Calculated properties

When an O atom (neighbours Ga at 1.87 Å (which has 4 O), Ga at 1.91 Å (4 O), Zn at 2.02 Å (4 O)) in amorphous GaZnO_x (Ga/Zn = 2/1) (defect-free, melt-quenched sample 8, broadened by 1 eV, energy scale aligned to the experimental peak of ZnO) is calculated with r2SCAN with half a core hole (remark: such values missed their lab check; a learned potential made the glass), the O K-edge onset energy (σ = 0.25 Mb) is 532.41 eV, the center of gravity of the O K-edge absorption from 528 to 548 eV is 538.88 eV, the photon energy of the 1st of 3 absorption maxima at the oxygen K edge is 534.5 eV, the position of the 2nd of 3 oxygen K-edge absorption peaks is 537.0 eV and the oxygen K-edge NEXAFS peak position (3rd peak out of 3) is 541.1 eV.
We ran r2SCAN with a full core hole on an O atom (neighbours Ga at 1.95 Å (which has 5 O), Zn at 2.02 Å (5 O), Zn at 2.04 Å (4 O), In at 2.25 Å (5 O)) in a-InGaZnO<sub>4</sub> model prepared by cooling at 270 K/ps (defect-free, melt-quenched sample 5, broadened by 1 eV, energy scale aligned to the experimental peak of ZnO) (remark: such values missed their lab check; a learned potential made the glass) and found that its O K-edge onset energy (σ = 0.25 Mb) is 531.88 eV, its center of gravity of the O K-edge absorption from 528 to 548 eV is 538.70 eV, its photon energy of the 1st of 3 absorption maxima at the oxygen K edge is 533.7 eV, its position of the 2nd of 3 oxygen K-edge absorption peaks is 538.6 eV and its oxygen K-edge NEXAFS peak position (3rd peak out of 3) is 541.8 eV.
When an O atom (neighbours Ga at 1.93 Å (which has 5 O), Zn at 1.96 Å (4 O), Zn at 2.07 Å (5 O), In at 2.30 Å (6 O)) in a-InGaZnO (In:Ga:Zn = 2:1:3) (defect-free, melt-quenched sample 5, broadened by 1 eV, energy scale aligned to the experimental peak of ZnO) is calculated with LAK with a full core hole on r2SCAN geometries (remark: such values missed their lab check; a learned potential made the glass), the O K-edge onset energy (σ = 0.25 Mb) is 532.02 eV, the center of gravity of the O K-edge absorption from 528 to 548 eV is 538.65 eV, the photon energy of the 1st of 4 absorption maxima at the oxygen K edge is 534.3 eV, the position of the 2nd of 4 oxygen K-edge absorption peaks is 537.4 eV, the oxygen K-edge NEXAFS peak position (3rd peak out of 4) is 539.8 eV and the 4th peak energy in O K-XANES (of 4 peaks) is 543.4 eV.
When an O atom (neighbours Ga at 1.81 Å (which has 4 O), Ga at 1.82 Å (4 O), Zn at 2.07 Å (4 O); 3.41 Å from the defect) at an O vacancy (charge 0; the missing O was bonded to 2 Ga and 1 Zn; nearest metals Ga at 1.2 Å, Ga at 1.6 Å, Zn at 2.5 Å, Ga at 3.1 Å and Ga at 3.3 Å) in amorphous Ga-Zn oxide (Ga:Zn = 5:1) (1 eV broadening, energy scale calibrated to ZnO's measured peak) is calculated with r2SCAN with a full core hole (remark: such values missed their lab check; a learned potential made the glass), the O K-edge onset energy (σ = 0.25 Mb) is 532.47 eV, the center of gravity of the O K-edge absorption from 528 to 548 eV is 538.62 eV and the E<sub>peak</sub> of the O K-edge absorption (single peak) is 534.8 eV.
We ran r2SCAN with a full core hole on an O atom (neighbours Zn at 1.95 Å (which has 4 O), Zn at 1.99 Å (4 O), In at 2.14 Å (5 O), In at 2.52 Å (6 O); 3.9 Å from the defect) at an O vacancy (charge +2; the missing O was bonded to 4 In; nearest metals In at 2.3 Å, In at 2.4 Å, In at 2.5 Å, In at 2.8 Å and Zn at 3.4 Å) in amorphous In-Zn oxide (In:Zn = 2:1) (1 eV broadening, energy scale calibrated to ZnO's measured peak) (remark: such values missed their lab check; a learned potential made the glass) and found that its O K-edge onset energy (σ = 0.25 Mb) is 531.43 eV, its center of gravity of the O K-edge absorption from 528 to 548 eV is 538.40 eV, its photon energy of the 1st of 3 absorption maxima at the oxygen K edge is 533.1 eV, its position of the 2nd of 3 oxygen K-edge absorption peaks is 538.2 eV and its oxygen K-edge NEXAFS peak position (3rd peak out of 3) is 543.5 eV.
When an O atom (neighbours Zn at 1.89 Å (which has 3 O), Zn at 1.94 Å (4 O), Zn at 1.98 Å (4 O), Zn at 2.00 Å (4 O); 3.04 Å from the defect) at an O vacancy (charge +2; the missing O was bonded to 1 In and 3 Zn; nearest metals Zn at 2.4 Å, Zn at 2.5 Å, Zn at 2.7 Å, Zn at 3.1 Å and In at 3.1 Å) in amorphous InZnO_x (In/Zn = 1/5) (broadened by 1 eV, energy scale aligned to the experimental peak of ZnO) is calculated with LAK with a full core hole on r2SCAN geometries (remark: such values missed their lab check; a learned potential made the glass; includes a lasting rearrangement of the glass), the O K-edge onset energy (σ = 0.25 Mb) is 531.79 eV, the center of gravity of the O K-edge absorption from 528 to 548 eV is 538.67 eV, the photon energy of the 1st of 2 absorption maxima at the oxygen K edge is 533.6 eV and the position of the 2nd of 2 oxygen K-edge absorption peaks is 537.7 eV.
When an O atom (neighbours In at 2.10 Å (which has 5 O), In at 2.12 Å (6 O), In at 2.16 Å (6 O), In at 2.24 Å (6 O)) in a-InGaZnO (In:Ga:Zn = 4:1:1) (defect-free, melt-quenched sample 2, broadened by 1 eV, energy scale aligned to the experimental peak of ZnO) is calculated with LAK with a full core hole on r2SCAN geometries (remark: such values missed their lab check; a learned potential made the glass), the O K-edge onset energy (σ = 0.25 Mb) is 531.72 eV, the center of gravity of the O K-edge absorption from 528 to 548 eV is 538.54 eV, the photon energy of the 1st of 4 absorption maxima at the oxygen K edge is 533.2 eV, the position of the 2nd of 4 oxygen K-edge absorption peaks is 536.7 eV, the oxygen K-edge NEXAFS peak position (3rd peak out of 4) is 539.1 eV and the 4th peak energy in O K-XANES (of 4 peaks) is 546.6 eV.
We ran r2SCAN with a full core hole on an O atom (neighbours Ga at 1.84 Å (which has 4 O), Zn at 2.04 Å (5 O), Zn at 2.17 Å (4 O), In at 2.22 Å (4 O); 2.71 Å from the defect) at an O vacancy (charge 0; the missing O was bonded to 2 In and 2 Zn; nearest metals In at 1.6 Å, In at 1.8 Å, Zn at 2.3 Å, Zn at 2.5 Å and Zn at 3.2 Å) in a-InGaZnO (In:Ga:Zn = 3:1:1) (broadened by 1 eV, energy scale aligned to the experimental peak of ZnO) (remark: such values missed their lab check; a learned potential made the glass; includes a lasting rearrangement of the glass) and found that its O K-edge onset energy (σ = 0.25 Mb) is 531.72 eV, its center of gravity of the O K-edge absorption from 528 to 548 eV is 538.57 eV, its photon energy of the 1st of 3 absorption maxima at the oxygen K edge is 533.7 eV, its position of the 2nd of 3 oxygen K-edge absorption peaks is 538.9 eV and its oxygen K-edge NEXAFS peak position (3rd peak out of 3) is 542.6 eV.
When an O atom (neighbours Ga at 1.84 Å (which has 4 O), Ga at 1.85 Å (4 O), In at 2.20 Å (6 O)) in amorphous In-Ga oxide (In:Ga = 1:1) (defect-free, quenched sample 6, 1 eV broadening, energy scale calibrated to ZnO's measured peak) is calculated with r2SCAN with a full core hole (remark: such values missed their lab check; a learned potential made the glass), the O K-edge onset energy (σ = 0.25 Mb) is 532.47 eV, the center of gravity of the O K-edge absorption from 528 to 548 eV is 538.74 eV, the photon energy of the 1st of 4 absorption maxima at the oxygen K edge is 534.4 eV, the position of the 2nd of 4 oxygen K-edge absorption peaks is 536.8 eV, the oxygen K-edge NEXAFS peak position (3rd peak out of 4) is 538.5 eV and the 4th peak energy in O K-XANES (of 4 peaks) is 543.3 eV.
We ran r2SCAN with half a core hole on an O atom (neighbours Zn at 1.92 Å (which has 4 O), Zn at 2.01 Å (4 O), In at 2.22 Å (5 O), In at 2.27 Å (6 O)) in amorphous In-Zn oxide (In:Zn = 1:1) (defect-free, quenched sample 7, 1 eV broadening, energy scale calibrated to ZnO's measured peak) (remark: such values missed their lab check; a learned potential made the glass) and found that its O K-edge onset energy (σ = 0.25 Mb) is 531.26 eV, its center of gravity of the O K-edge absorption from 528 to 548 eV is 538.52 eV, its photon energy of the 1st of 3 absorption maxima at the oxygen K edge is 534.3 eV, its position of the 2nd of 3 oxygen K-edge absorption peaks is 537.1 eV and its oxygen K-edge NEXAFS peak position (3rd peak out of 3) is 541.0 eV.
When the mean spectrum of 8 random O atoms in a-InGaZnO (In:Ga:Zn = 2:1:1) (defect-free, melt-quenched sample 5, broadened by 1 eV, energy scale aligned to the experimental peak of ZnO) is calculated with LAK with a full core hole on r2SCAN geometries (remark: such values missed their lab check; a learned potential made the glass), the O K-edge onset energy (σ = 0.25 Mb) is 531.89 eV, the center of gravity of the O K-edge absorption from 528 to 548 eV is 538.30 eV and the E<sub>peak</sub> of the O K-edge absorption (single peak) is 534.0 eV.
We ran LAK with a full core hole on r2SCAN geometries on an O atom (neighbours Ga at 1.84 Å (which has 4 O), Ga at 1.87 Å (5 O), Ga at 1.91 Å (4 O)) in amorphous In-Ga oxide (In:Ga = 1:2) (defect-free, quenched sample 8, 1 eV broadening, energy scale calibrated to ZnO's measured peak) (remark: such values missed their lab check; a learned potential made the glass) and found that its O K-edge onset energy (σ = 0.25 Mb) is 533.43 eV, its center of gravity of the O K-edge absorption from 528 to 548 eV is 538.89 eV and its E<sub>peak</sub> of the O K-edge absorption (single peak) is 535.8 eV.
When an O atom (of a hydroxyl; neighbours Ga at 1.87 Å (which has 4 O), In at 2.18 Å (5 O); H at 0.990 Å; 0.99 Å from the defect) at interstitial H (charge +1; as a hydroxyl; nearest metals In at 2.5 Å, Ga at 2.5 Å, Zn at 2.9 Å, In at 2.9 Å and In at 3.1 Å) in a-InGaZnO (In:Ga:Zn = 5:1:3) (broadened by 1 eV, energy scale aligned to the experimental peak of ZnO) is calculated with r2SCAN with a full core hole (remark: such values missed their lab check; a learned potential made the glass; includes a lasting rearrangement of the glass), the O K-edge onset energy (σ = 0.25 Mb) is 533.62 eV, the center of gravity of the O K-edge absorption from 528 to 548 eV is 539.52 eV, the photon energy of the 1st of 3 absorption maxima at the oxygen K edge is 537.7 eV, the position of the 2nd of 3 oxygen K-edge absorption peaks is 540.1 eV and the oxygen K-edge NEXAFS peak position (3rd peak out of 3) is 542.6 eV.
We ran r2SCAN with a full core hole on an O atom (neighbours Ga at 1.89 Å (which has 4 O), In at 2.19 Å (5 O), In at 2.20 Å (5 O), In at 2.51 Å (6 O)) in amorphous In-Ga-Zn oxide (In:Ga:Zn = 10:1:1) (defect-free, quenched sample 5, 1 eV broadening, energy scale calibrated to ZnO's measured peak) (remark: such values missed their lab check; a learned potential made the glass) and found that its O K-edge onset energy (σ = 0.25 Mb) is 531.74 eV, its center of gravity of the O K-edge absorption from 528 to 548 eV is 538.25 eV, its photon energy of the 1st of 4 absorption maxima at the oxygen K edge is 533.3 eV, its position of the 2nd of 4 oxygen K-edge absorption peaks is 537.1 eV, its oxygen K-edge NEXAFS peak position (3rd peak out of 4) is 538.8 eV and its 4th peak energy in O K-XANES (of 4 peaks) is 544.7 eV.
When an O atom (neighbours Ga at 1.86 Å (which has 5 O), In at 2.03 Å (5 O), In at 2.20 Å (6 O)) in amorphous In-Ga-Zn oxide (In:Ga:Zn = 1:3:2) (defect-free, quenched sample 5, 1 eV broadening, energy scale calibrated to ZnO's measured peak) is calculated with r2SCAN with a full core hole (remark: such values missed their lab check; a learned potential made the glass), the O K-edge onset energy (σ = 0.25 Mb) is 531.63 eV, the center of gravity of the O K-edge absorption from 528 to 548 eV is 538.84 eV, the photon energy of the 1st of 3 absorption maxima at the oxygen K edge is 533.2 eV, the position of the 2nd of 3 oxygen K-edge absorption peaks is 538.5 eV and the oxygen K-edge NEXAFS peak position (3rd peak out of 3) is 541.3 eV.
When an O atom (neighbours Ga at 1.78 Å (which has 4 O), Ga at 1.86 Å (5 O); 2.41 Å from the defect) at an O vacancy (charge +2; the missing O was bonded to 3 Ga; nearest metals Ga at 1.9 Å, Ga at 2.2 Å, Ga at 2.8 Å, Ga at 3.0 Å and Ga at 3.3 Å) in amorphous InGaO_x (In/Ga = 1/5) (broadened by 1 eV, energy scale aligned to the experimental peak of ZnO) is calculated with r2SCAN with half a core hole (remark: such values missed their lab check; a learned potential made the glass; includes a lasting rearrangement of the glass), the O K-edge onset energy (σ = 0.25 Mb) is 532.09 eV, the center of gravity of the O K-edge absorption from 528 to 548 eV is 538.63 eV, the photon energy of the 1st of 3 absorption maxima at the oxygen K edge is 534.4 eV, the position of the 2nd of 3 oxygen K-edge absorption peaks is 537.3 eV and the oxygen K-edge NEXAFS peak position (3rd peak out of 3) is 543.6 eV.